As on N's site in wurtzite GaN (P63mc) (net spin 1 μB at charge +1 and 0 μB at charge 0) was studied in HISS (remark: such values missed their lab check), where its vertical emission energy if radiative (electron capture at charge +1) equals 2.84 eV, its vertical photoionization energy (electron release from charge 0) equals 3.93 eV, its vertical emission energy if radiative (hole capture at charge 0) equals 0.13 eV and its vertical photoionization energy (hole release from charge +1) equals 1.22 eV.
Al substituting for W in an amorphous Al2O3 capacitor with W(110) electrodes and 6.2 additional O atoms per nm² (electrode termination layer at interface 1, bonded to 2 O and 6 W atoms, sheet density 8.8×10¹³/cm²) was studied in r²SCAN (remark: one site in one model), where its length of the Al atom's shortest bond, to O equals 1.95 Å and its Bader charge of the Al atom equals 1.71 e.
A silicon–carbon divacancy in 4H-silicon carbide (hk configuration, C(h) and Si(k) sites, total magnetic moment 0 μ_B for q = -2 and 1 μ_B for q = -3) was studied in HSE06 + one-dimensional multiphonon theory (remark: such values missed their lab check badly, and real capture can be far faster), where its direct multiphonon capture cross-section at 300 K (electron capture at charge -2) equals 1.5e-19 cm², its direct multiphonon capture cross-section at 150 K (electron capture at charge -2) equals 3.8e-21 cm², its direct multiphonon capture cross-section at 450 K (electron capture at charge -2) equals 8.4e-19 cm², its direct multiphonon capture coefficient at 300 K (electron capture at charge -2) equals 3e-12 cm³/s and its activation energy of the capture cross-section near 300 K (electron capture at charge -2) equals 0.12 eV.
Within r²SCAN on r²SCAN+rVV10 geometries, a surface Ti atom (bonded to 7 Si, and to N of the adsorbate; 0.1 Å below the adsorbate-free surface's top heavy atom) beside intact adsorbed N2 on clean C54 TiSi2(001) surface (at a coverage of 0.64/nm²) (remark: the thin slab distorts; the surface is metastable, as it has a lower form; a bond of the surface opens) is found to have a Bader charge of Ti (ground state) of 1.34 e and a Bader charge of Ti (with the core hole, counting its charge) of 0.94 e.
Within LAK on r²SCAN+rVV10 geometries, WS2 (2H polytype, P63/mmc) containing 3.7×10²⁰ As atoms per cm³ on 1% of its S lattice sites (layered bulk crystal, periodic neutral dopants, pristine r2SCAN+rVV10 cell, no SOC) (remark: not checked against measurements) is found to have a shift of the valence band edge on doping (aligned at the host's cores) of 0.045 eV, a spectral weight kept by the valence band edge of 98 %, a share of the valence band edge on As of 1.1 %, a shift of the conduction band edge on doping (aligned at the host's cores) of 0.013 eV, a spectral weight kept by the conduction band edge of 99 % and a share of the conduction band edge on As of 0.2 %.
gaseous SnOI (name: iodooxotin) was studied in ωB97M-V//ωB97X-D3(BJ) (remark: not checked against measurements; probably a little low, as the bonds to iodine come out too short), where its vertical electron affinity equals 2.78 eV and its anion vertical detachment energy equals 3.53 eV.
A H interstitial neighboring substitutional B on the Si site in β-silicon nitride (charge -1, spin 1/2, about C1 symmetry, nucleus: H with 3 N at 2.35 to 2.50 Å and 2 Si at 2.57 to 2.63 Å, part of the defect and with the most spin) was studied in PBEsol on HSE06 geometries (remark: this charge is never the stable one), where its isotropic ¹H hyperfine coupling a equals 1224 MHz, its axial ¹H hyperfine coupling b (A∥ = a + 2b) equals -1.06 MHz and its net spin on the atom (in its Voronoi cell) equals 0.747 electrons.
an isolated pair of neutral Li and Os atoms (lowest electronic state found, relative to the separate atoms) was studied in scalar-relativistic MP2 (remark: not checked against measurements), where its interaction energy (0.125 Å apart) equals 9473.2 eV, its interaction energy (0.15 Å apart) equals 6738.2 eV, its interaction energy (0.2 Å apart) equals 3715.5 eV, its interaction energy (0.25 Å apart) equals 2257.6 eV, its interaction energy (0.3 Å apart) equals 1476.3 eV and its interaction energy (0.35 Å apart) equals 1009.4 eV.
Within LAK on r²SCAN geometries, a Zn atom (bonded to 4 O; 2.39 Å from the defect) at interstitial H (charge +1; as a hydroxyl; nearest metals Zn at 2.4 Å, In at 2.8 Å, Zn at 2.8 Å, Zn at 2.8 Å and In at 2.9 Å) in amorphous InZnO_x (In/Zn = 1/5) (remark: such values missed their lab check; a learned potential made the glass; includes a lasting rearrangement of the glass) is found to have a quadrupole coupling C_Q of ⁶⁷Zn of 19.0 MHz.
the reaction Me-amd* → CH3CNCH3* + CH3N* on Si-terminated IrSi(011) (axes b < a < c) (Me-amd: N,N'-dimethylacetamidinate) was studied in rev-vdW-DF2, where its C-N distance in the transition state (breaking bond) equals 2.01 Å, its magnitude of the transition state's imaginary frequency (rigid slab) equals 239 cm-1, its net Bader charge on the adsorbate in the transition state equals -1.44 e and its zero-point correction to the forward barrier equals -0.10 eV.
hydroxylated monoclinic ZrO2 (-111) slab, 4.5 bridging OH per nm², 0.8 OH per nm² replaced by F (lateral cell area of 1.33 nm²) was studied in r²SCAN+rVV10, where its mean Bader charge (added F bonded to 1 Zr) equals -0.75 e and its mean F-Zr bond length (added F bonded to 1 Zr) equals 1.977 Å.
the gas-phase dissociation GeCl4(NH3)⁺ (in loosely held pieces) → GeCl4 + NH3⁺ was studied in ωB97M-V//ωB97X-D3(BJ) (remark: not checked against measurements; DFT may falsely share the charge between the ion's pieces), where its dissociation energy at 0 K equals 0.72 eV.
polar orthorhombic (Pca21) HfO2 (clamped to the polar phase's (001) plane at +3% biaxial strain, in its own lowest orientation) was studied in r²SCAN (remark: not checked against measurements), where its energy relative to the polar Pca21 film equals -23.6 meV per formula unit.
Within r²SCAN+rVV10, zinc blende AlN with Sc on 41.7% of the cation sites (stress-free, one quasi-random Al28Sc20N48 cell) is found to have a volume per cation site of 23.90 Å³.
Substitutional C on the N site in AlN (aluminum nitride) was studied in r²SCAN, where its Bader charge of the C atom (defect charge +5) equals 0.58 e, its Bader charge of the C atom (defect charge +1) equals -2.03 e, its Bader charge of the C atom (defect charge 0) equals -2.56 e and its Bader charge of the C atom (defect charge -1) equals -3.10 e.
rutile-phase TiO2 containing 2 Al in place of Ti and 1 vacant O site per 16 formula units (most stable candidate in the search, +2% biaxially strained (110) layer with Cm symmetry, rutile prototype axes with b ≥ a, monodomain at 0 K with no strain relaxation) was studied in DFT-LDA (remark: the same calculation in r2SCAN+rVV10 missed its lab check; the rutile cell can't hold a distortion that may lower it; for one orientation of the dopants; the cell is polar, so this may be a frozen ferroelectric's response; undoped rutile TiO2 comes out much too soft), where its lowest principal static permittivity equals 48.3, its middle principal static permittivity equals 176 and its highest principal static permittivity equals 436.